Rb$_4$IrO$_4$ (No. 87) was studied in MACE-MPA-0 (machine-learned potential) (remark: not the ground state), where its lowest zone-center optical phonon frequency (negative if imaginary) equals 68.25 cm-1.